DFT results

Crystal; Space group; Method; Remark; Energy of mixing ΔE_mix (reference states: KBi2 and KPb2, both in space group Fd-3m) [meV per atom]
K2Bi3Pb; R-3m; PET-OMat-S (machine-learned potential); doubtful: the cell and its end members may not have kept one structure; -19.65